DFT results

With HSE06, we obtain for InAuTe4 (C2/m, #12) a computed band gap of 0.0 eV.

With r2SCAN, we obtain for Ga6NbZr (P4/mmm, #123) a colour CIELAB (L*) of 78, a colour CIELAB (a*) of -3, a colour CIELAB (b*) of -4 and a colour CIELAB (C*) of 4.

With r²SCAN+rVV10, we obtain for Na3AgPu2Se6 (C2/m) a volume of 25 Å³/atom.

Calculations on AlNbB (Cmcm, #63) with r2SCAN yield a colour CIELAB (L*) of 73, a colour CIELAB (a*) of -2, a colour CIELAB (b*) of -5 and a colour CIELAB (C*) of 5.

With r2SCAN, we obtain for ZnFeLa2N (P4/mmm, #123) a plasma frequency of 2.86 eV, a rms Fermi velocity of 4.35 ×10⁵ m/s, a resistivity times mean free path of 28.4 ×10⁻¹⁶ Ω m², a lowest plasma frequency of 2.79 eV, a highest plasma frequency of 2.90 eV and a resistivity times mean free path along best axis of 27.1 ×10⁻¹⁶ Ω m².

With r²SCAN+U+rVV10, we obtain for Sn2VF6 (C2/m) an electron effective mass of 0.85 m_e.

With r2SCAN, we obtain for Sn4Ag3RhSr2 (P-4m2, #115) a colour CIELAB (L*) of 78, a colour CIELAB (a*) of 7, a colour CIELAB (b*) of 13 and a colour CIELAB (C*) of 15.

With r2SCAN, we obtain for LaNi4Si (Cmmm) an interband ε2 (0.5 eV) of 91, an interband ε2 (0.75 eV) of 63, an interband ε2 (1 eV) of 49, an interband ε2 (1.25 eV) of 38, an interband ε2 (1.5 eV) of 28 and an interband ε2 (2 eV) of 17.

With r2SCAN, we obtain for Pd5RhFe2 (Pbam, #55) a states at the Fermi level per eV per atom of its element (Fe 3d) of 0.40, a states at the Fermi level per eV per atom of its element (Rh 4d) of 0.75 and a states at the Fermi level per eV per atom of its element (Pd 4d) of 0.46.

Calculations on GaPbRbSe3 (Cmcm, #63) with r²SCAN+rVV10 yield a field gradient Vzz (Ga) of -8.60 ×10²¹ V/m², a field gradient's asymmetry (Ga) of 0.38, a quadrupole coupling size (Ga) of 35.6 MHz and a highest NQR line (Ga) of 18.2 MHz.

Calculations on TaAg2CsS4 (Ama2, #40) with r²SCAN+rVV10 yield an energy above hull of 0.0 meV/atom, a cohesive energy of 4.38 eV/atom, a density of 4.85 g/cm³ and a formation energy with spin-orbit coupling of -0.907 eV/atom.

With r2SCAN, we obtain for Sr2Ga3Si (P-6m2) an interband ε2 (3 eV) of 17 and an interband ε2 (5 eV) of 6.1.

With r2SCAN, we obtain for ZrV4B2 (Cmmm) a states at the Fermi level of 0.51 per eV per atom.

Calculations on Sr3Na3Sb2As (P-62m, #189) with r²SCAN+rVV10 yield an electron mass (in the ab plane) of 0.88 m_e and an electron mass (along c) of 0.14 m_e.

With r2SCAN, we obtain for Zn2Sc (P6_3/mmc, #194) a width of hyperbolic range of 0.00 eV and a mean interband ε2 from 800 to 2500 nm of 43.

With r2SCAN, we obtain for GaNb5 (Cmmm, #65) an elastic constant (C44) of 57.8 GPa, an elastic constant (C55) of 82.6 GPa and an elastic constant (C66) of 44.1 GPa.

Calculations on BaPt2P (I41/amd) with r²SCAN+rVV10 yield a shear modulus of 23.3 GPa, a Young's modulus of 64.6 GPa, a Poisson ratio of 0.39, a density of 8.97 g/cm³, a hydrostatic bulk modulus of 93.4 GPa and a universal anisotropy index of 4.5.

With r2SCAN, we obtain for Al6Ru5Fe (Immm, #71) a states at the Fermi level per eV per atom of its element (Fe 3d) of 0.39, a states at the Fermi level per eV per atom of its element (Ru 4d) of 0.42 and a states at the Fermi level per eV per atom of its element (Al 3p) of 0.12.

With r2SCAN, we obtain for SrSn2 (Fd-3m) an interband ε2 (3 eV) of 9.0 and an interband ε2 (5 eV) of 5.3.

With r2SCAN, we obtain for the 121Sb Mössbauer spectrum of BaSbF6 (C2/m) an isomer shift against InSb (Sb) of -2.67 mm/s, a quadrupole coupling (Sb) of -0.02 mm/s, a field gradient Vzz (Sb) of 0.037 ×10²¹ V/m² and a field gradient's asymmetry (Sb) of 0.14.

Calculations on Zr5H8 (I4/m, #87) with r2SCAN yield a field gradient Vzz (H) of -0.11 ×10²¹ V/m², a field gradient's asymmetry (H) of 0.25, a quadrupole coupling size (H) of 0.0073 MHz and a highest NQR line (H) of 0.0059 MHz.

Calculations on TiPuCl6 (C2/m, #12) with r²SCAN+U+rVV10 yield a mean Bader basin volume (Pu) of 20.5 Å³, a mean Bader basin volume (Ti) of 9.5 Å³ and a mean Bader basin volume (Cl) of 30.2 Å³.

Calculations on C8H24Ge4MnN2S10 (I-4) with r²SCAN+rVV10 yield a magnetic moment of 0.0 μB/atom.

Calculations on ZnAu2Ca3 (P4/mmm, #123) with r2SCAN yield a computed band gap with spin-orbit coupling of 0.00 eV.